Task: estimate the r2SCAN+U result for CuVF7 (P2_1/m, No. 11).
Answer: cell volume per atom 13.8 Å³ per atom

Task: estimate the r2SCAN meta-GGA result for CoNi14In7 (Amm2, No. 38).
Answer: formation energy -0.07 eV atom⁻¹

Task: estimate the r2SCAN meta-GGA result for CuMoO4-III (P-1).
Answer: total magnetic moment per atom 0.00 μB per atom

Task: estimate the HSE06 hybrid DFT result for CsSrCl3 (cesium strontium chloride) (R-3c, No. 167).
Answer: theoretical smallest direct gap 6.66 eV